{"compound": "O_N near the Al2O3/Al0.25Ga0.75N(0001) interface", "system": "3.6 Å into the Al0.25Ga0.75N from interface 1, the Ga face, (0001), of Al0.25Ga0.75N against Al2O3", "method": "hybrid DFT (HSE06)", "remark": "one site in one model; shallow levels aren't counted", "stable charge across the gap of Al0.25Ga0.75N [e]": 1}
{"compound": "O_N substitutional at an N dangling-bond site with two Si and one Al neighbour, near a Si3N4/polar-face Al0.25Ga0.75N interface", "system": "1.1 Å into the amorphous Si3N4 from interface 1, the metal face, (0001), of Al0.25Ga0.75N against Si3N4", "method": "hybrid DFT (HSE06)", "remark": "one site in one model; shallow levels aren't counted", "stable charge across the gap of Al0.25Ga0.75N [e]": 0.00}